## orthorhombic Ti₃CN₂ (Fmmm, #69)
rSCAN results
remark: doubtful: it includes the strain energy of another functional's geometry
energy relative to the Cmmm order: 1.135 meV/atom

## SnGeO4 (Immm)
DFT (PBE) results
energy relative to the Cmmm order: -1.812 meV/atom

## orthorhombic ordered Ge₀.₇₅Si₀.₂₅O₂ (Imm2, #44)
SevenNet-0 (machine-learned potential) results
energy relative to the Cmmm order: 3.883 meV/atom

## orthorhombic ordered Mg₀.₇₅Zn₀.₂₅F₂ (Imm2, #44)
DFT (PBEsol) results
energy relative to the Cmmm order: 0.060 meV/atom

## orthorhombic ordered Sn₀.₂₅Si₀.₇₅O₂ (Immm, #71)
hybrid DFT (HSE06) results
remark: doubtful: it includes the strain energy of another functional's geometry
energy relative to the Cmmm order: 9.783 meV/atom

## orthorhombic ordered Hf₀.₂₅Zr₀.₅Ti₀.₂₅N (Imma, #74), Imma order with 62% unlike pairs
DFT (r2SCAN) results
remark: doubtful: it includes the strain energy of another functional's geometry
energy relative to the Cmmm order: -8.855 meV/atom

## orthorhombic ordered Ge₀.₂₅Si₀.₇₅O₂ (Imm2, #44)
DFT (PBE) results
energy relative to the Cmmm order: 2.177 meV/atom

## HfTi3O8 (Imm2)
DFT (PBEsol) results
remark: doubtful: it includes the strain energy of another functional's geometry
energy relative to the Cmmm order: -0.554 meV/atom